Simulation summary

TaMo2CrO6 (tantalum molybdenum chromium oxide) in R3; DFT (PBEsol) (remark: doubtful); E_f: -1.90 eV atom⁻¹
KLiCdO2 (potassium lithium cadmium oxide) in C2/m; r2SCAN meta-GGA; lowest optical phonon frequency at Γ (imaginary shown as negative): 54.08 cm^-1; orientationally averaged electronic relative permittivity εr,∞: 3.480; directionally averaged long-wavelength refractive index: 1.865
ordered Ge0.375Si0.625 in P-4m2, (110)-plane biaxial strain: +3.6%; DFT (PBEsol); cell parameter a: 3.915 angstrom; c-axis length: 11.39 angstrom; mass density: 3.416 g/cc; average distance from each atom to its closest neighbor: 2.415 angstrom; minimum first-shell coordination distance d_min of Si: 2.395 angstrom; longest Si–neighbour distance in the first coordination sphere: 2.432 angstrom
LaCuTe2 in Pmma; HSE06 hybrid DFT; computed lowest direct bandgap: 1.002 eV
magnesium gallium selenide in P-42m; PET-OMat-S (machine-learned potential) (remark: without LO-TO splitting); highest optical phonon frequency at Γ: 284 cm^-1
zirconium monogermanide in F-43m; MACE-MPA-0 (machine-learned potential); average volume per atom: 28.8 Å³ per atom
yttrium niobate in C2/m; HSE06 hybrid DFT; computed band-gap energy: 4.96 eV; vs experiment: YNbO4 (C2/c): band gap = 4.1 eV
CsLiMnTe2 (cesium lithium manganese telluride) in I-4m2; HSE06 hybrid DFT (remark: not the ground state; without LO-TO splitting); highest optical phonon frequency at Γ: 305 cm^-1
B1 H1 N2 Sr2 in R-3m; DFT (PBEsol); elastic constant C33: 45.15 GPa; elastic constant C44: 10.73 GPa; Voigt-Reuss-Hill Poisson ratio ν_VRH: 0.344; longitudinal wave velocity of the polycrystalline aggregate: 4.257 km s⁻¹; transverse sound velocity vt of the polycrystalline aggregate: 2.074 km s⁻¹; Debye temperature ΘD from the average sound velocity: 264.1 K
Ca2Sc3GaTe8 (calcium scandium gallium telluride) in Pm, fixed Ca2Al3GaTe8 cell; DFT (PBEsol) (remark: without LO-TO splitting); highest optical phonon frequency at Γ: 305 cm^-1
Sc-Ni-Zn compound Sc3Ni2Zn in P4/mmm; HSE06 hybrid DFT; average volume per atom: 16.7 Å³ per atom
HfTaNb in P3m1; PET-OMat-S (machine-learned potential); E_f: 0.05 eV atom⁻¹
AuCdI3 (gold cadmium iodide) in C2/m; HSE06+D3(BJ); bulk modulus B0: 25 GPa
OsPdAs (osmium palladium arsenide) in F-43m; PET-OMat-S (machine-learned potential); lowest optical phonon frequency at Γ (imaginary shown as negative): 179.8 cm^-1
O6 Rb4 S1 Se1 in P3m1; DFT (PBEsol); polycrystalline shear modulus in the Voigt-Reuss-Hill approximation: 7.24 GPa; Young's modulus E in the Hill approximation: 19.85 GPa; elastic constant C11: 44.95 GPa; elastic constant C12: 22.75 GPa; elastic constant C13: 17.14 GPa; elastic constant C33: 32.39 GPa
As3 P1 Se2 Te4 in Cm; rVV10; average volume per atom: 27.6 Å³ per atom